First-principles data

DFT-HSE06 run on β-gallium oxide [C2/m], substitutional Bi on the Ga site, 6-fold O-coordinated Ga site, mean distance 2.00 Å, total magnetic moment 1 μB for q = +1 and 0 μB for q = 0 (remark: such values missed their lab check) finished: emission linewidth at 0 K for electron capture by the +1 charge state = 0.55 eV
r2SCAN + one-dimensional multiphonon theory with HSE06 coupling run on wurtzite GaN [P63mc], Al on Ga's site next to interstitial H, net spin 1 μB at charge 0 and 0 μB at charge -1 (remark: one charge is never the lowest (negative U); the pair isn't bound at some charges; other routes probably dominate; such values missed their lab check badly, and real capture can be far faster) finished: direct NMP hole capture cross section, 300 K, charge state -1 = 1.4e-15 cm²
r2SCAN ΔSCF run on amorphous Ga-Zn oxide (Ga:Zn = 1:1), Zn atom (neighbours O at 1.92, 1.95, 2.02 and 2.11 Å; nearest metal Ga at 2.83 Å; 3.29 Å from the defect) at an O vacancy (charge +2; the missing O was bonded to 3 Ga; nearest metals Ga at 1.8 Å, Ga at 1.8 Å, Ga at 2.3 Å, Zn at 3.3 Å and Zn at 3.4 Å) (remark: not checked against measurements; a learned potential made the glass; includes a lasting rearrangement of the glass; without the cell's charged background, about 0.2 eV higher per unit of positive charge) finished: Zn 2p chemical shift in binding energy, referenced to the average of all Zn sites in the defect-free film = 0.49 eV
HISS run on baddeleyite (zirconia), substitutional Pt on the Zr site, spin-polarized, total moment 0 μB at charge state -2 and 1 μB at charge state -3 (remark: one charge is never the lowest (negative U); this method missed its lab check) finished: (2−/3−) charge transition level above the VBM = 5.79 eV, (2−/3−) charge transition level below the CBM = 0.35 eV